{"compound": "orthorhombic Hf0.5Zr0.5O2 between W(001) electrodes with 6.0 more O per nm²", "system": "interstitial O (1.9 Å into the orthorhombic Hf0.5Zr0.5O2 from the electrode's outer plane that the polarization points towards; nearest its centre are O at 0.0 Å, Zr at 2.0 Å and Zr at 2.1 Å) in a stack", "method": "PBEsol on r²SCAN geometries", "remark": "atoms' shifts narrowly missed their lab check; one small model of the interface; the stack has a lower, rebuilt form; includes a wider rearrangement of the stack", "initial-state W 4f binding-energy shift caused by the defect (one atom 3.6 Å from the defect's centre) [eV]": -0.22, "initial-state O 1s binding-energy shift caused by the defect (one atom 3.7 Å from the defect's centre) [eV]": 0.18, "initial-state W 4f binding-energy shift caused by the defect (one atom 3.8 Å from the defect's centre) [eV]": -0.07, "initial-state Hf 4f binding-energy shift caused by the defect (one atom 3.8 Å from the defect's centre) [eV]": -0.26}
{"compound": "monoclinic HfO2(010) between W(110) electrodes with 5.6 more O per nm²", "system": "interstitial O (1.3 Å outside the electrode's outer plane; nearest its centre are O at 0.0 Å, W at 2.1 Å and W at 2.1 Å) in a stack", "method": "PBEsol on r²SCAN geometries", "remark": "atoms' shifts narrowly missed their lab check; one small model of the interface", "initial-state W 4f binding-energy shift caused by the defect (one atom 3.6 Å from the defect's centre) [eV]": 0.07, "initial-state O 1s binding-energy shift caused by the defect (one atom 3.6 Å from the defect's centre) [eV]": -0.07, "initial-state O 1s binding-energy shift caused by the defect (one atom 3.8 Å from the defect's centre) [eV]": 0.21}